cubic sodium peroxide (NaO) [Pm-3m, No. 221]; r²SCAN; largest atomic magnetic moment: 1.02 μ_B; magnetisation μ0M: 0.52 T; Fermi-level spin polarization magnitude: 100 %; energetic preference for ferromagnetism over the lowest-lying alternative ordering: 21 meV per magnetic atom
monoclinic SnCs2Se3 [C2/m, No. 12]; AMSET without the carriers' screening of phonons (r2SCAN's bands fitted to HSE06's, with spin-orbit coupling); polar optical phonon (POP) fraction of intrinsic electron scattering at 900 K: 98 %; AMSET n-type PF_best/PF_worst at 900 K and the optimal doping for the best axis: 7.3; (S²σ)_max along the best-performing axis (n-type, T = 900 K, AMSET): 2.5 μW/(cm K²); electrical conductivity σ calculated with AMSET for 10¹⁹ cm⁻³ electron doping at 900 K: 1 S/cm; AMSET-calculated mobility at 900 K for an electron concentration of 10¹⁹ cm⁻³: 1 cm2/V·s
orthorhombic MoHfN2(112) surface [Pnma, No. 62]; r²SCAN; E_surf: 2.08 J m⁻²
tetragonal Ga3CuDy [I-4m2, No. 119]; r²SCAN; volumetric mass density: 8.32 g/cm^3; decomposition energy ΔEd (compound minus competing phases): 12 meV/atom; D(EF): 0.19 per eV per atom